Calculated properties

Formula	Symmetry	Method	Mixing energy relative to TiCo2Si and LiCo2Si in the Fm-3m structure [meV atom⁻¹]
LiTiCo4Si2	P4/mmm, No. 123	PET-OMat-S (machine-learned potential)	-25.37